Computed values

the surface reaction NH3_ads → NH2_ads + H_ads on Mo(321) with 3.0 × 10¹⁴ cm⁻² of preadsorbed (CH3)3CN (surface cell area 1.67 nm²) was studied in harmonic transition-state theory on optB88-vdW//rev-vdW-DF2 (remark: the same calculation in rev-vdW-DF2 missed its lab check on clean surfaces' barriers; the layer has a lower arrangement that the search missed; counts from the reactant's rearranged layer; the top may be too high, as its layer is in a higher form than the reactant's; the search may have missed a lower arrangement of the layer; any barrier to entering the layer is left out), where its log10(s_r) at 300 °C, with s_r the reactive sticking coefficient without blocking by the layer equals -0.6.
Within transition-state theory on HSE06-D3(BJ)//r2SCAN+rVV10, the reaction N2H4(g) → NH2* + NH2* (dissociative adsorption; NH2 goes to the In rest atom and NH2 to the In adatom) at an adatom and the nearest rest atom (bare In and bare In) on clean InN(0001) surface with indium adatoms in a (2×2) arrangement (1.30 nm² surface cell) (remark: r2SCAN+rVV10 missed its lab check on barriers; a structure isn't fully relaxed; its electronic state is in doubt) is found to have a base-10 logarithm of the rate constant (s⁻¹) at 400 °C, with the adsorbed state as the initial state of 3.3, a base-10 logarithm of the rate constant (s⁻¹) at 550 °C, with the adsorbed state as the initial state of 5.3 and a base-10 logarithm of the rate constant (s⁻¹) at 700 °C, with the adsorbed state as the initial state of 6.6.
Within HSE, interstitial Ti in 2H-MoTe2 (space group P63/mmc) is found to have a minimum Ti–Te interatomic distance in charge state +2 of 2.79 Å, a minimum Ti–Mo interatomic distance in charge state 0 of 2.42 Å, a minimum Ti–Mo interatomic distance in charge state -1 of 2.59 Å and a minimum Ti–Mo interatomic distance in charge state -2 of 2.63 Å.
A zinc-on-aluminum substitution in aluminium nitride (AlN) (charge +1, spin 1, about Cs symmetry, nucleus: N with 3 Al at 1.86 to 1.91 Å and 1 Zn at 1.92 Å, 3.27 Å from the atom with the most spin, mean of 2 alike) was studied in HSE, where its isotropic hyperfine parameter A_iso of ¹⁴N equals 2.25 MHz, its nitrogen-14 anisotropic hyperfine parameter (A∥ − a)/2 equals 3.78 MHz, its ¹⁴N NQCC equals 1.76 MHz, its η equals 0.19, its spin density integrated over the atom's Voronoi cell equals 0.175 electrons and its local s-channel spin population (PAW-sphere projection) equals 0.004 electrons.